Q: What does DFT-r2SCAN give for lutetium incorporated on the scandium sublattice in CaScZn₄ (F4̄3m, No. 216) (1 out of 4)?
A: The lattice constant a is 7.564 Å, the mean distance from the doped site to its 16 nearest neighbours is 3.184 Å and the change in volume per atom is 0.925 %.

Q: What does r2SCAN+D3(BJ) give for PdF5 (C2/c)?
A: The lattice constant a is 9.260 Å, the lattice constant b is 4.826 Å and the lattice constant c is 7.028 Å.

Task: estimate the DFT-r2SCAN result for Se substituting for S (next to 2 Hg and 2 Zn) in MgHg3Zn2S6 (Cm) (1 in 18).
Answer: lattice constant a 15.01 Å, lattice constant b 4.016 Å, lattice constant c 9.615 Å, mean distance from the doped site to its 4 nearest neighbours 2.555 Å and change in volume per atom 0.794 %

Q: What does DFT-r2SCAN give for cadmium incorporated on the indium sublattice (site 1 of 2) in AuCuIn₂Te₄ (I4̄, No. 82) (x_Cd = 25%)?
A: The lattice constant a is 6.315 Å, the lattice constant c is 12.66 Å, the mean distance from the doped site to its 4 nearest neighbours is 2.827 Å and the change in volume per atom is -0.725 %.